{"compound": "ZrO2:In (Pca2₁, 6.25% cation-site substitution, 1.56% of O sites vacant for charge balance)", "system": "(001) film, equibiaxial strain -2%, one SQS realization (Zr30In2O63), lowest unconstrained path found for polarization switching in 32 f.u.", "method": "r²SCAN+rVV10", "remark": "not checked against measurements", "energy barrier for polarization reversal [meV per formula unit]": 28.1}